formula & space group & theory & remark & magnetization M [μ_B/atom] \\
\hline
Tm$_3$Ru$_2$Ge$_3$ & Cmcm & DFT-PBEsol & 4f moments left out & 0.0 \\